First-principles data

| Crystal | Space group | Method | Result |
|---|---|---|---|
| Nb₁₂Sn₃Sb | Pmmm | DFT-r2SCAN | total magnetic moment per atom 0.00 Bohr magnetons per atom |
| 2D heterostructure CdCl₂/ZrSeS | - | r2SCAN+rVV10 | Eb 10.7 meV/Å^2; van der Waals gap 3.34 Å; potential step due to the interface dipole -0.0582 eV |
| cubic GaSb(100) with a tetragonal Mg₂NF(001) overlayer, lattice match 2 | - | r2SCAN+rVV10 with HSE06 band edges | barrier height for holes going from Mg₂NF to GaSb -2.37 eV; barrier height for electrons going from GaSb to Mg₂NF 0.692 eV |
| Hf₂Se | P6₃/mmc | DFT-r2SCAN | shear elastic modulus 74 GPa; elastic modulus (E) 185 GPa |